monoclinic TaTe2 (space group C2/m), (001) facet
functional: r²SCAN+rVV10
surface energy: 0.22 J/m²

Ca7Ru16VO48 (space group P-31m)
functional: r²SCAN
density: 5.10 g/cm³
energy above competing phases: 54 meV/atom
cohesive energy: 5.18 eV/atom

KAuBr3 (space group Pm-3m)
functional: r²SCAN
density: 5.18 g/cm³
energy above competing phases: 62 meV/atom
cohesive energy: 2.56 eV/atom
states at Fermi level: 0.18 per eV per atom

RbBa2As5 (space group Cmc21)
functional: HSE06
theoretical band gap: 0.87 eV

Ca16V15MoO48 (space group P-1)
functional: r²SCAN+U
remark: the magnetic order is undecided
net magnetic moment: 0.11 μB per atom

AgAlSeS (space group Cc)
functional: HSEsol
theoretical band gap: 2.61 eV

WIr4 (space group R-3m)
functional: r²SCAN
volume: 14.5 Å³ per atom

Ni5Pt2 (space group Cmmm), (711) surface
functional: r²SCAN
remark: on (711), with the saddle 0.21 eV below the gas
barrier to splitting gaseous H2 in r2SCAN: 0 eV

LiSc4Pt3 (space group I4/mmm), (102) surface
functional: r²SCAN
surface energy: 1.37 J/m²

Zr3Cd4 (space group I4/mmm)
functional: r²SCAN
formation energy: -0.14 eV per atom

K8Pb3HgCl16 (space group C2/m)
functional: G0W0 with spin-orbit coupling
theoretical band gap: 5.18 eV

spinel CdIn2O4 (space group Fd-3m)
functional: r²SCAN+rVV10
formation energy: -1.75 eV per atom

MAX-phase Hf2GeC, (0001) facet
functional: RPA, on RPBE's structures
adsorption energy of CO in the RPA: -2.48 eV

Ca3Pd4As4 (space group Immm), (411) facet
functional: r²SCAN
work function: 3.76 eV

TaNi (space group Cmcm), (111) facet, no spin
functional: r²SCAN
work function: 4.53 eV

In32CP31 (space group P-43m)
functional: r²SCAN+rVV10
density: 4.80 g/cm³
energy above competing phases: 43 meV/atom
cohesive energy: 3.46 eV/atom
states at Fermi level: 0.13 per eV per atom

Tl2SnSb2Te6 (space group P-31m)
functional: r²SCAN+rVV10
states at Fermi level: 0.35 per eV per atom

Zr5Al3C (space group P63/mcm)
functional: GGA-PBEsol
formation energy: -0.54 eV per atom

Mn4Ge (space group I4/m)
functional: r²SCAN
net magnetic moment: 0.00 μB per atom

Cu2Al2TeS3 (space group C2)
functional: r²SCAN+rVV10
formation energy: -0.78 eV per atom

FePb2 (space group I4/mcm), (101) facet
functional: r²SCAN
surface energy: 0.46 J/m²

AgCuHgSnSe4 (space group I-4)
functional: the study of doping limits (r²SCAN, against HSE06's band edges)
n-type doping limit below the conduction-band bottom: -0.37 eV
p-type doping limit above the valence-band top: 0.30 eV
lower doping limit: -0.37 eV

Zn3BeO4 (space group I-42m)
functional: DD-RSH-CAM with spin-orbit coupling
theoretical excess of the least direct gap over the band gap by DD-RSH-CAM: 0.00 eV

Na2CO3 (space group P63/mmc)
functional: HSE06
theoretical least direct gap: 5.13 eV